Compound; Space group; experiment; Theory; Hill shear modulus [GPa]; Hill-averaged Young's modulus [GPa]; C11 [GPa]; C12 [GPa]; C13 [GPa]; C33 [GPa]
ilmenite-type LiNbO₃; -; "LiNbO3 (R3c): Young's modulus = 170 GPa; LiNbO3 (trigonal, R3c): shear modulus = 66.2 GPa (single crystal, 293 K, Hill average of single-crystal constants, adiabatic, resonance)"; PBEsol; 39.92; 104.1; 219.8; 108.1; 20.87; 125.4
GaGe2Bi; I-42d; -; PET-OMat-S (machine-learned potential); 24.43; 61.16; 61.32; 30.22; 29.58; 68.22